Formula; Symmetry; Case; Functional; Density of states within about 0.4 eV of the Fermi energy [states/eV per atom]
Sr2AgGa; P4/mmm; neutral Ag-on-Ga antisite, 32-atom cell; HSE06 hybrid DFT; 0.553
ZnIr₃V₂; P4/mmm; copper-for-zinc substitution (Cu(Zn)), 1 in every 4 substituted; MS0; 0.816